Computed values

- Pb$_2$SnTiO$_6$ (Amm2, orthorhombic): GGA-PBEsol lowest optical phonon at the zone centre (negative if imaginary) -48.73 cm⁻¹, mean electronic relative permittivity 6.566, long-wavelength refractive index (mean over directions) 2.562
- Mg2HgZnO4 (P4mm): SevenNet-l3i5 (machine-learned potential) lowest optical phonon at the zone centre (negative if imaginary) 49.74 cm⁻¹
- Ni2CN (P4/mmm): r²SCAN lowest optical phonon at the zone centre (negative if imaginary) -388.8 cm⁻¹
- Sn3SiO8 (R-3): rigid-ion Morse (force field) lowest optical phonon at the zone centre (negative if imaginary) 110.1 cm⁻¹